First-principles data

crystal	symmetry	system	theory	remark	result	experiment
2H-tungsten(IV) selenide	-	-	an optimally tuned hybrid (PBE-based, with a spin-orbit correction)	-	offset of the lowest direct gap above the band gap, calculated with the optimally tuned hybrid 0.47 eV	-
half-Heusler NiTmSb	-	vacancy: Ni	two-component LDA, unrelaxed	-	V_Ni positron lifetime 195 ps	-
Sn3Te2Se	P-3m1	-	HSE06 with spin-orbit coupling	-	HSE06 direct–fundamental gap difference including SOC 0.01 eV; HSE06 band gap reduction due to spin-orbit coupling -0.10 eV	-
NaMg4P3	R-3m	interstitial P	r²SCAN	-	E_b of one added P atom -1.74 eV; effective volume of one added phosphorus atom 32.1 Å3; Δμ_tot of the cell upon incorporation of a single P atom 1 Bohr magnetons	-
Y2PbTe4	P2/m	neutral tellurium-site vacancy, Te-rich	r2SCAN+rVV10	-	ΔE_f 3.25 eV	-
Hg5Se	C2/m	-	r2SCAN+rVV10	-	V/N 25.1 Å3/atom	-
AlInS3	P61	-	HSE06	-	ΔE_f -0.96 eV atom⁻¹	-
Y5S6	C2/m	-	r²SCAN	-	particle elongation (Gibbs–Wulff construction) 1; flatness of the minimum-surface-energy crystal shape 1; fraction of the Wulff shape covered by the predominant {hkl} family 66 %; weighted surface energy of the Wulff shape 0.644 J/m²; 5 nm particle formation energy -2.232 eV atom⁻¹; equilibrium morphology sphericity 0.81	-
Hf15MgGe16	Cm	-	r²SCAN	-	incompressibility 131 GPa	-
Ga3Nd5	I4/mcm	-	HSE06	4f levels left out	computed band gap E_g 0.00 eV	-
Au5Cu9	R-3m	(10-11)-oriented surface	r²SCAN	-	E_vac − E_F 4.72 eV	-
Pd5Fe2	C2/c	-	r²SCAN	-	ΔE_f -0.13 eV atom⁻¹	-
V6CN2	P-31m	-	r²SCAN	-	ΔE_f -0.93 eV atom⁻¹	-
germanium(II) telluride	Cmcm	(061)-oriented surface	r2SCAN+D4	-	E_vac − E_F 4.84 eV	GeTe (R3m): work function = 4.8 eV (2e+20 carriers per cm³, p-type, from Al-Al2O3-GeTe junction, tunnelling)
MnGeI4	C2/m	(100)-oriented surface	r2SCAN+rVV10	-	valence band maximum below the vacuum level 5.91 eV	-
potassium metazirconate	Pnma	-	HSE06	-	net spin moment 0.00 μB per atom	-
Sn5(BF4)F9	P21/c	-	HSE06	-	computed band gap E_g 4.92 eV	-
Ti3ZrN	Pm-3m	-	r²SCAN	-	V/N 15.2 Å3/atom	-
Ni3CrTe4	P-43m	-	r²SCAN	-	net spin moment 0.00 μB per atom	-
CdAg2GeS4	I-4	-	HSE06	-	valence-band N_v*K* at the HSE06 level 4.8; HSE06 hole effective mass along the lightest direction 1.23 mₑ; largest eigenvalue of the HSE06 hole effective mass tensor 1.31 mₑ; HSE06 minimum direct VB1–VB2 splitting near the VBM 0.03 eV; assured HSE06 complexity factor for holes 3.0; assured hole DOS mass m_dh calculated with the HSE06 hybrid functional 2.90 mₑ	-
Ga2Cu2TeS3	C2	-	HSE06	-	net spin moment 0.00 μB per atom	-
Hf2Sr3O7	Ccce	-	r2SCAN (on a learned potential's structures, which DFT didn't relax again where its forces were small, with any size correction from that potential's own relaxations)	-	V_O hopping barrier E_mig for the easiest percolating pathway 0.68 eV	-
zircon-type scandium orthoarsenate	I41/amd	carbon at the arsenic position	r2SCAN+rVV10, against HSE06's band edges	-	donor energy level below the bottom of the conduction band 4.15 eV	-
SrTlAsO4	P212121	-	r²SCAN	-	computed minimum direct band gap 4.21 eV	-